the gas-phase dissociation InMe(AsH3) → In(AsH3) + CH3 was studied in r2SCAN-D4//ωB97X-D3(BJ) (remark: not checked against measurements), where its bond strength (BDE, 0 K) equals 2.04 eV.
An In atom (bonded to 5 O; 3.95 Å from the defect) at interstitial H (charge -1; as H on metal; nearest metals In at 1.9 Å, In at 2.0 Å, In at 2.4 Å, Ga at 2.7 Å and Ga at 3.2 Å) in amorphous In-Ga oxide (In:Ga = 2:1) was studied in r2SCAN meta-GGA (remark: not checked against measurements; a learned potential made the glass; usually not the lowest form at this charge; without the cell's charged background, about 0.2 eV higher per unit of positive charge; with the core hole its sign may differ), where its initial-state ΔBE(In 1s) vs. the In mean in the defect-free film equals 0.38 eV and its initial-state In 1s core-level binding energy shift relative to the same atom in the defect-free structure equals -0.06 eV.
H_i diffusion in hexagonal TaN (tantalum mononitride) (P-6m2) (w/o tunneling, ∥ [001] (fastest axis), P_H2 = 1 bar, hypothetical dilute solid solution with no compound formed) was studied in RPBE + harmonic transition-state theory on rescaled r2SCAN geometries and vibrations (remark: not checked against measurements), where its log10 P (permeability in atoms/m/s, T = 100 °C) equals -17.2, its log10 P (permeability in atoms/m/s, T = 400 °C) equals -0.7 and its log10 P (permeability in atoms/m/s, T = 800 °C) equals 6.9.
An interstitial Mg atom (Mg_i) in ZnO (zinc(II) oxide) was studied in DD-RSH-CAM + a hydrogenic model with r2SCAN's band mass (remark: a lower state may be missing; the host's gap may be too wide; this method missed its lab check), where its (+/2+) level relative to the valence band maximum equals 3.81 eV, its (+/2+) level's depth below the conduction band minimum equals 0.13 eV, its (0/+) level relative to the valence band maximum equals 3.91 eV and its (0/+) level's depth below the conduction band minimum equals 0.03 eV.
Within r2SCAN meta-GGA, the P–C complex (P_Si–C_Si) in β-trisilicon tetranitride (net charge -3 e) is found to have a Si Bader charge (one atom, 3.0 Å from the defect center) of 3.07 e, a N Bader charge (one atom, 3.2 Å from the defect center) of -2.31 e, a Si Bader charge (one atom, 3.3 Å from the defect center) of 3.09 e, a Si Bader charge (one atom, 3.4 Å from the defect center) of 3.07 e, a N Bader charge (one atom, 3.6 Å from the defect center) of -2.31 e and a Si Bader charge (one atom, 3.8 Å from the defect center) of 3.08 e.
a T-phase (P42/nmc) HfO2 (101) film with 6 layers of metal ions and vacuum on both sides (indices referred to a 3.6 × 3.6 × 5.2 Å cell, clean surfaces, 2 Nd substituting for Hf and 1 O vacancy per 45 Å² surface cell, dopants in the top cation layer) was studied in r2SCAN+rVV10 (remark: not checked against measurements; the doped film is only metastable), where its solution energy (taking up hexagonal Nd2O3 and giving off monoclinic HfO2) equals -1.079 eV per Nd and its doping-induced shift of the dopant-side vacuum level relative to the far-side vacuum level equals -0.31 eV.
Within r2SCAN meta-GGA, an O atom (bonded to 1 Ga and 3 Zn; 2.72 Å from the defect) at an O vacancy (charge 0; the missing O was bonded to 1 Ga and 3 Zn; nearest metals Zn at 1.5 Å, Ga at 1.7 Å, Zn at 2.0 Å, Zn at 3.1 Å and Zn at 3.2 Å) in gallium zinc oxide (amorphous, 1 Ga per 2 Zn) (remark: not checked against measurements; a learned potential made the glass; with the core hole its sign may differ) is found to have an initial-state ΔBE(O 1s) vs. the O mean in the defect-free film of 0.24 eV and an initial-state O 1s core-level binding energy shift relative to the same atom in the defect-free structure of 0.07 eV.
Within r2SCAN+rVV10, the etch step *Ti + *OH + HBr(g) → *Ti-Br + H2O(g) (HBr turning OH into H2O) on hydroxylated (001) surface of anatase TiO2 with 4.7 terminal OH per nm² (1.28 nm² slab cell) (remark: not checked against measurements) is found to have a binding energy of the reactant on the surface before reaction (negative if bound) of -0.44 eV, an energy of the separated products relative to the separated reactants of 1.06 eV and a reaction energy from the separated reactants to the adsorbed products, before desorption of -0.73 eV.
Within r2SCAN + harmonic transition-state theory, V_O near the a-HfO2/a-Al2O3 interface (0.9 Å into the amorphous HfO2 from interface 1, total charge +2, reaction: H in the O vacancy + H on a nearby anion → the vacancy + H2) (remark: one path at one site in one model; may include a change elsewhere in the stack; the products have a lower arrangement; only H's modes are counted, with one too many at the saddle; no tunnelling; not checked against measurements) is found to have a hydrogen-to-deuterium isotope effect on the backward reaction rate at 125 °C of 1.4 and a hydrogen-to-deuterium isotope effect on the backward reaction rate at 400 °C of 1.3.
Within B2GP-PLYP-D3(BJ)//ωB97X-D3(BJ), the gas-phase dissociative electron attachment e⁻ + SiMe3(OH) → SiMe3⁻ + OH (remark: not checked against measurements) is found to have an Eth (thermochemical, 0 K) of 4.77 eV.
Within RPBE at r2SCAN's lattice, the C–Ba complex (C_O–Ba_Hf) in monoclinic hafnium dioxide (P21/c) (charge +2, at a 3-fold site of O, C1 symmetry, local vibrational mode: the 2nd highest of 3, mainly a stretch of O-C) (remark: its lab check passed, but had no case like this; the structure may be metastable in r2SCAN) is found to have a vibrational frequency in the harmonic approximation of 1144 cm⁻¹.
Within harmonic transition-state theory on RPBE//rev-vdW-DF2, the elementary step HI* + O* → OH* + I* on RhAl(110) with mixed Al/Rh termination is found to have a 200 °C forward rate constant per site at unit coverages, log10(k/s⁻¹) of 12.7, a 300 °C forward rate constant per site at unit coverages, log10(k/s⁻¹) of 12.7, a 400 °C forward rate constant per site at unit coverages, log10(k/s⁻¹) of 12.7 and a log10 of the reverse rate coefficient in s⁻¹ per surface site at 300 °C, for unit coverages of the reacting species of 1.5.
Ga_i diffusion in MgO (magnesia) (path: the lowest for long-range travel, charge +1) was studied in r2SCAN meta-GGA (remark: a rival form or path lies close; not checked against measurements), where its migration barrier at a hydrostatic volumetric strain of -1.5% equals 1.400 eV, its migration barrier at a hydrostatic volumetric strain of +1.5% equals 1.309 eV, its minimum hopping barrier among orientations at ε_biaxial = -2% in the (001) plane equals 1.227 eV, its minimum hopping barrier among orientations at ε_biaxial = +2% in the (001) plane equals 0.980 eV, its diffusion barrier for the most favourable orientation under uniaxial [110] loading, strain -1% equals 1.379 eV and its diffusion barrier for the most favourable orientation under uniaxial [110] loading, strain +1% equals 1.251 eV.
Within LDA on r2SCAN+rVV10 geometries, a shorted parallel-plate capacitor made of (0001)-oriented WZ ZnO and (111)-oriented, nitrogen-terminated TaN electrodes (single-domain film of 8 cation layers, sharp interfaces, rocksalt TaN electrodes strained to the film lattice) (remark: the same calculation in HSE06 missed its lab check; an electrode reconstructed; sensitive to the k-mesh; carriers spilled into the film in r2SCAN+rVV10, so barriers and fields reflect a pinned band edge, not the interface) is found to have an n-type Schottky barrier with polarisation pointing away from the interface of -0.95 eV, an electron barrier Φe at the interface with positive bound polarization charge of -0.36 eV, a Schottky barrier for holes ΦBp (P away from the contact) of 1.71 eV and a Schottky barrier for holes ΦBp (P toward the contact) of 1.12 eV.
Within HSE06-D3(BJ)//r2SCAN+rVV10, the reaction O-Ru(EtCp)* + H2 → O-RuH* + EtCpH (co-reactant's ligand exchange; following O-H* + Ru(EtCp)(dmpd) → O-Ru(EtCp)* + Hdmpd; the grafted Ru is bonded to one O and one OH of the surface; dmpd = 2,4-dimethylpentadienyl) on low-cristobalite SiO2(101) with 4.9 single silanol groups per square nanometre (in-plane supercell area 1.63 nm²) (remark: not checked against measurements; the reference surface relaxed to a lower form) is found to have a pre-reaction adsorption energy, negative when bound of -0.39 eV, a reaction energy with both reactants and products at infinite separation of 2.88 eV and a reaction energy ΔE, separated reactants → separated products, at the most favorable site found of 2.76 eV.
the dissociative attachment of a free electron to GaH2(OH) (gas phase, products GaH(OH)⁻ and H) was studied in CCSD(T)//ωB97X-D3(BJ) (remark: not checked against measurements), where its Eth (thermochemical, 0 K) equals 1.95 eV.
Within GGA-PBEsol, a substitutional Mg dopant (Mg_Ru) in Ru (ruthenium metal) (remark: this method missed its lab check) is found to have a relaxation volume of 2.4 Å3, a dE_f/dε for biaxial strain in the (001) plane, tension positive of -31 meV/% and a strain derivative of the defect formation energy under uniaxial tension along [100] of -12 meV/%.
Within HSE06 on r2SCAN+rVV10 geometries, GaN with 16.7% cation-site La doping in the layered-hexagonal (h-BN-type) phase, layers held planar (epitaxially strained to the (0001) plane of the wurtzite phase at -1% biaxial strain, single Ga40La8N48 SQS) (remark: not checked against measurements) is found to have a valence band offset (this phase's VBM minus the wurtzite film's, aligned on the anions) of 0.14 eV and an E_CBM − E_CBM(wurtzite film), aligned at the anions of -0.30 eV.
An O atom (neighbours Ga at 1.85 Å (which has 4 O), Zn at 2.07 Å (4 O), In at 2.12 Å (4 O), Zn at 2.38 Å (5 O); 2.14 Å from the defect) at an O vacancy (charge +1; the missing O was bonded to 2 In, 1 Ga and 1 Zn; nearest metals In at 2.1 Å, In at 2.2 Å, Ga at 2.4 Å, Zn at 2.5 Å and In at 3.2 Å) in InGaZnO4 with an amorphous structure was studied in HSE06 on r2SCAN geometries (remark: a learned potential made the glass; this form is never the stable one in HSE06), where its integrated s spin density within the atom's PAW sphere equals 0.008 electrons and its on-site p spin magnetisation within the PAW radius equals 0.063 electrons.
Within r2SCAN+rVV10, a T-phase (P42/nmc) ZrO2 (101) film with 8 layers of metal ions and vacuum on both sides (Miller indices refer to a 3.6 × 3.6 × 5.2 Å cell, 4 O per 45 Å² cell on each surface replaced by 2 F each) (remark: not checked against measurements; it may have no barrier to the lower form; only metastable) is found to have a vertical distance from cation layer 7 to cation layer 8, counted from the face where the vacuum level is higher of 3.117 angstrom.
Within scalar-relativistic MP2, an isolated neutral Li–Cl atom pair (lowest state found, impact parameter b = 0, vs. Ecm) (remark: not checked against measurements) is found to have a closest-approach distance at 1 eV of 1.345 angstrom, a closest-approach distance at 3 eV of 1.282 angstrom, a closest-approach distance at 10 eV of 1.132 angstrom, a closest-approach distance at 30 eV of 0.894 angstrom, a closest-approach distance at 100 eV of 0.594 angstrom and a closest-approach distance at 300 eV of 0.4033 angstrom.
Within RPBE//rev-vdW-DF2, the surface reaction cyclo[C(CH2CH3)(SiH)CHCHCHCH](ads) → EtCp(ads) + SiH(ads) on CoSi2(111) with Si termination (remark: the barrier may be too low, as DFT didn't follow the whole path) is found to have a forward activation barrier from the adsorbed reactant of 0.80 eV.
The band of the Si-H stretch of SiH3 bonded to C (mixed with the Si-H stretch of SiH bonded to three C; the lower in wavenumber of 2 such; 2 modes per cell) at the reacting site after the step SiH4(g) → SiH3* + H* (at two bonded surface atoms (bare Si and bare C)) on otherwise H-covered 4H-SiC(11-20) (1.1 nm² cell) was studied in r2SCAN+rVV10 (remark: not checked against measurements; the product may have lower forms), where its per-cell infrared absorption intensity for light polarized normal to the surface equals 59 km/mol.
An Al atom occupying an In lattice site (Al_In) in InP (indium(III) phosphide) was studied in DD-RSH-CAM, where its nearest-neighbour Al–P distance, charge state 0 equals 2.40 angstrom and its off-centre displacement of the Al atom at charge 0 equals 0.03 angstrom.
Within LAK on r2SCAN geometries, an O atom (neighbours Ga at 1.89 Å (which has 3 O), Ga at 1.91 Å (4 O), Ga at 2.04 Å (5 O); 2.72 Å from the defect) at an O vacancy holding one H (charge 0; as H on metal; the missing O was bonded to 3 Ga; nearest metals Ga at 1.8 Å, Ga at 2.0 Å, Ga at 2.7 Å, Ga at 3.1 Å and Ga at 3.4 Å) in indium gallium oxide (amorphous, 1 In per 5 Ga) (remark: a learned potential made the glass; this form is never the stable one in HSE06) is found to have an integrated s spin density within the atom's PAW sphere of 0.010 electrons and an on-site p spin magnetisation within the PAW radius of 0.061 electrons.
Within rev-vdW-DF2, atomic C adlayer on Si/Ti-terminated Ti5Si3(0001) (slab cell with a surface area of 1.44 nm²) (remark: not checked against measurements; the program warned about an electronic state) is found to have an E_form per adsorbate (mean, 0.7 nm⁻², reference states CH4(g), H2(g)) of -1.43 eV.
thermal ALD Ir on Ir(111), pulse sequence IrCl3 → 1,3-cyclohexadiene (doses: 10 Pa for 2 s then 100 Pa for 10 s, with 5 s purges, chd: 1,3-cyclohexadiene) was studied in a mean-field microkinetic model on r2SCAN+rVV10//rev-vdW-DF2 (worse than guessing on published processes) (remark: this model missed its lab check; no growth of Ir; that may be false, as this functional puts deposition too far uphill), where its net Ir gain per ALD cycle at a substrate temperature of 100 °C equals 0.00 atoms/nm² and its net Ir gain per ALD cycle at a substrate temperature of 200 °C equals 0.037 atoms/nm².
Mn substituting for Cu at the (211) twin boundary in θ-CuAl2 (1.36 solute atoms/nm²) was studied in RPBE (remark: not checked against measurements; may include another fault beside the boundary), where its E_seg at the most stable site vs. the same site type in bulk CuAl2 (negative if bound) equals -0.19 eV.
Within CCSD(T)//ωB97X-D3(BJ), the gas-phase dissociation NbO(OMe)2 → Nb(OMe)2 + O (remark: not checked against measurements; some of this molecule's thresholds have a large triples correction) is found to have a bond strength (BDE, 0 K) of 7.30 eV.
Within ωB97M-V//ωB97X-D3(BJ), the dissociation of an isolated VS2 molecule into VS and S⁻ upon capture of a free electron (remark: not checked against measurements; unsure, as CCSD(T) disagrees) is found to have an Eth (thermochemical, 0 K) of 1.68 eV.
acetic acid adsorbed on a free sheet of graphene (undissociated, 0.77 molecules/nm²) was studied in r2SCAN+rVV10, where its shortest adsorbate-surface C···C contact (non-bonded) equals 3.22 angstrom, its largest change in C-H bond length on adsorption equals 0.002 angstrom, its largest change in C-O bond length on adsorption equals 0.002 angstrom and its largest change in O-H bond length on adsorption equals 0.001 angstrom.
Within r2SCAN+rVV10, monoclinic (P21/c) ZrO2 with Al on 6.25% of the cation sites and Ta on 6.25% of the cation sites (clamped to the polar phase's (001) plane at +2% biaxial strain, in its own lowest orientation, one quasi-random Zr28Al2Ta2O64 cell) is found to have a volume per cation of 34.73 Å3 and an average in-plane normal stress, (σ1 + σ2)/2, tension positive of 1.0 GPa.